First-principles data

crystal	symmetry	system	functional	remark	result
InSnTe	R-3m	-	r2SCAN+rVV10	-	formation energy from the elements -0.28 eV atom⁻¹
Cs8Pb3Sn2S4	P1	(010) surface	r2SCAN+rVV10	may be polar	surface formation energy 0.30 J/m^2
Sr$_2$TiGeO$_6$	Fm$\bar{3}$m, no. 225	-	DFT-HSE06	-	calculated minimum vertical gap between the valence and conduction bands 4.41 eV; calculated E$_g$ (with SOC) 4.39 eV
HfSi$_2$O$_6$	C2/c, no. 15	-	DFT-r2SCAN	-	magnetic moment per atom 0.00 μB per atom
YZnGaO$_4$	P31m, no. 157	-	DFT-r2SCAN	-	magnetic moment per atom 0.00 μB per atom
Zn3Mo2N4	R3m	no spin	DFT-r2SCAN	-	density 7.47 g/cc; cohesive energy 4.23 eV atom⁻¹; N(E$_F$) 0.084 per eV per atom
V$_3$WTe$_7$Se	R3m, no. 160	-	r2SCAN+rVV10	-	density 7.15 g/cc; energy relative to the most stable decomposition products 128 meV per atom; cohesive energy 3.97 eV atom⁻¹; N(E$_F$) 0.11 per eV per atom
MoBeB	P63/mmc	-	linear response in r2SCAN	-	r2SCAN electron-phonon coupling strength 0.31
TiTaN	P3m1	-	DFT-r2SCAN	-	volume 12.8 A^3/atom
Hf$_2$SnO$_6$	P2$_1$/c, no. 14	-	r2SCAN+rVV10	-	calculated bandgap energy 3.78 eV
cubic Laves phase YCo$_2$ (100) surface	Fd$\bar{3}$m, no. 227	-	DFT-r2SCAN	-	work function Φ 3.09 eV
WB$_2$O$_5$	P2$_1$/c, no. 14	-	DFT-HSE06	-	calculated bandgap energy 1.69 eV
Li$_5$(B$_2$H$_7$)$_2$(BH$_4$)$_3$	Cmmm, no. 65	-	DFT-r2SCAN	-	formation energy from the elements -0.29 eV atom⁻¹
Mo$_2$PdCu	P2$_1$, no. 4	-	DFT-r2SCAN	-	formation energy from the elements -0.04 eV atom⁻¹
Y2NiIr	P21/m	(20-1) surface, no spin	DFT-r2SCAN	-	work function Φ 3.05 eV
Mg$_2$Ta$_9$Be$_{36}$C$_{28}$	P4/mmm, no. 123	-	DFT-r2SCAN	-	shear modulus G 211 GPa; Young's modulus 482 GPa